Simulation summary

Q: What does PBEsol (partly with r2SCAN force constants) + T-matrix and Boltzmann transport give for indium on the carbon site in 4H-carborundum (4H polytype, hexagonal (h) C site, charge +2, 3 unpaired electrons, no free-carrier scattering, 1e20 defects/cm³, averaged over directions) (remark: the same calculation in r2SCAN missed its lab check on dopants that give free carriers; the defect's scattering is probably a little low; leaves out scattering by the defect's spin or reorientation; from a small supercell, whose images affect the defect strongly)?
A: The κ<sub>lat</sub>(200 K) is 185 W m-1 K-1, the κ<sub>lat</sub>(400 K) is 111 W m-1 K-1 and the κ<sub>lat</sub>(600 K) is 82.7 W m-1 K-1.